DFT results

DFT-PBEsol gives Al3BP4 (Amm2) (remark: without LO-TO splitting) an ω$_{max}$(Γ) of 598 cm⁻¹.
MACE-MPA-0 (machine-learned potential) predicts that PdNb$_5$ (Cmmm) (remark: without LO-TO splitting) has an ω$_{max}$(Γ) of 205 cm⁻¹.